{"compound": "Mg₂Cd₃Te₅", "space_group": "I-4m2", "method": "PBEsol", "C33 [GPa]": 48.56, "C44 [GPa]": 17.88, "Poisson's ratio νH in the Hill approximation": 0.351, "longitudinal acoustic velocity (polycrystalline average) [km/s]": 3.360, "vt (polycrystal) [km/s]": 1.609, "θD from the mean sound velocity [K]": 166.4}